| crystal | space group | case | method | result |
|---|---|---|---|---|
| hafnium carbodiimide | C2/m | - | r2SCAN meta-GGA | formation energy from the elements -0.54 eV per atom |
| hafnium tin oxide (HfSnO4) | Pnc2 | - | a calculation of effective masses (r2SCAN on HSE06's structure, without spin-orbit coupling) | average hole effective mass 2.76 m_0; electron DOS mass 0.46 m_0; lightest principal electron mass 0.36 m_0; electron effective mass in the heaviest direction 0.66 m_0; splitting between the lowest and next conduction bands at the conduction band minimum 2.40 eV; density of states effective mass of holes mdh 6.29 m_0 |
| MoSiP | P4/nmm | - | r2SCAN meta-GGA | volume 14.2 Å³/atom |
| orthorhombic zinc silicon nitride | Pna21 | - | r2SCAN meta-GGA | total magnetic moment per atom 0.00 Bohr magnetons per atom |
| ordered Mg0.5Zn0.5Al | Cmcm | wavelength: 532, thickness: 10 | DFT (PBEsol) | chroma in the L*a*b* color space 2; total solar absorptance of a smooth, flat surface 20 %; luminous transmittance in daylight (10 nm film) 8 %; spectral width of the hyperbolic region 0.00 eV; 532 nm reflectivity contrast between light polarizations 4 points |
| Zn2NBr | Pna21 | - | r2SCAN+rVV10 | volume 17.6 Å³/atom |
| Li8GeO6 | P63cm | - | r2SCAN meta-GGA | formation energy from the elements -2.08 eV per atom |
| LiSc(CN2)2 | C2/m | - | HSE06 hybrid DFT | calculated VBM–CBM gap 3.64 eV |